With HSE06, we obtain for substitutional P in cubic diamond (C) (1 out of 54) a theoretical widest gap near the Fermi level of 4.723 eV and a theoretical gap between filled and empty levels of 0.000 eV. In the lab, undoped C (diamond II, Fd-3m) shows a band gap of 5.47 eV.
Calculations on the (0001) facet of Ru (6.4 Å thick) with PBEsol yield a density of states within about 0.2 eV of the Fermi level of 0.932 states/eV per atom.
With PET-OMat-S (machine-learned potential), we obtain for Co₄GeSi₃ in No. 6 an elastic Debye temperature of 513.3 K.
Calculations on GaIn₃N₃As in No. 8 with PET-OMAD-S (machine-learned potential) yield a shear modulus (Hill average) of 38.28 GPa, a Young's modulus (Hill average) of 101.6 GPa, a highest zone-centre vibration of the computed cell of 529.6 cm⁻¹, an energy of mixing from In4N3As and Ga4N3As in the Cm structure of 26.32 meV/atom, a Poisson's ratio (Hill average) of 0.327 and a Vickers hardness (empirical estimate) of 5.780 GPa.
With PET-OMat-S (machine-learned potential), we obtain for PbSiGeC in No. 24 a volume of 19.7 Å³ per atom.
Calculations on the (10-10) surface of W2Mo in P-3m1 (11.5 Å film) with LDA yield a mean distance to the nearest neighbour of 2.611 Å, a distance between the film's outermost nuclei of 9.894 Å and a shortest distance between two atoms of 2.527 Å.
With MACE-MPA-0 (machine-learned potential), we obtain for the (110) facet of NbGaO₄ in No. 12 (3.6 Å thick) a surface energy of 0.63 J/m².
With PW91, we obtain for RuCuAl4 in P4/mmm a density of states within about 0.4 eV of the Fermi level of 0.482 states/eV per atom.
Calculations on the (10-10) surface of NiAgCu2 in P-3m1 (4.6 Å film) with PBE yield a mean distance to the nearest neighbour of 2.471 Å, a distance between the film's outermost nuclei of 2.765 Å and a shortest distance between two atoms of 2.364 Å.
With PBEsol, we obtain for the (110) facet of AlN in No. 225 (10.0 Å thick) an ionization potential of 4.57 eV. When AlN (P63mc) is measured, the ionisation energy is 9.5 eV (air-exposed epitaxial film, unchanged after sputter and anneal, synchrotron ARUPS).
With LDA, we obtain for a sheet of SnCuO2 in Cm (2 layers) a density of states at the Fermi level of 0.272 states/eV per atom.
With rev-vdW-DF2, we obtain for the (010) surface of AuCuSn2 in Pnnm (10.9 Å film) a work function of 4.52 eV.